crystal	space group	system	functional	remark	ΔEf [eV]
TaZrHf2O8	Amm2	neutral Ta_i, 24-site supercell, all Δμ = 0 relative to the elemental phases	DFT (PBE)	doubtful: it includes the strain energy of another functional's geometry	5.40
GeSi5N8	Pm	neutral V_N (site 8 of 8), 28-site supercell, all Δμ = 0 relative to the elemental phases	optB88-vdW	doubtful: it includes the strain energy of another functional's geometry	5.72
Zn7Mo	Fm-3m	neutral C_i, supercell of 32 atoms, under molybdenum-rich conditions	DFT (PBEsol)	-	1.80
beta-NaFeO2-type MgSiN2	-	neutral Si_i, 32-site supercell, all Δμ = 0 relative to the elemental phases	LAK	doubtful: it includes the strain energy of another functional's geometry	9.35
NbLaBa2O6	C2/m	neutral V_La, 40-site supercell, all Δμ = 0 relative to the elemental phases	r2SCAN+D3(BJ)-ATM	doubtful: it includes the strain energy of another functional's geometry	12.62
NbP2	C2/m	neutral B_i, supercell of 36 atoms, under phosphorus-rich conditions	TPSS	doubtful: it includes the strain energy of another functional's geometry	1.86
W2ZnCdO8	P2	neutral H_i, 24-site supercell, all Δμ = 0 relative to the elemental phases	DFT (PBE)	doubtful: it includes the strain energy of another functional's geometry	1.20
NbVO4	Imm2	neutral v_V, 24-site supercell, all Δμ = 0 relative to the elemental phases	DFT (PBEsol)	-	2.70
In3P2Sb	I-4m2	neutral V_Sb, 30-site supercell, all Δμ = 0 relative to the elemental phases	DFT (PBEsol)	-	1.26
Sn2Li5	R-3m	neutral V_Li (next to 4 Li and 4 Sn), supercell of 28 atoms, under tin-rich conditions	PBE+D3(BJ)	doubtful: it includes the strain energy of another functional's geometry	0.43
Sn3TiS7Te	R3m	neutral V_S (site 3 of 3), 24-site supercell, all Δμ = 0 relative to the elemental phases	DFT (PBE)	-	1.06
SnGeSi2O8	Cmmm	neutral V_Si, 24-site supercell, all Δμ = 0 relative to the elemental phases	DFT (PBE)	-	12.88